First-principles data

With DFT (PBEsol), we obtain for disorder due to antisite defects in CaAl4 in I4/mmm, no. 139 (long-range order parameter 0.00, where 1 is ordered and 0 random) (remark: the lattice partly rebuilt itself on relaxing; a cell changed shape, which a film might not allow) a d_min(Ca–Ca) of 3.21 Å, a shortest Ca–Al distance of 2.89 Å and a d_min(Al–Al) of 2.54 Å.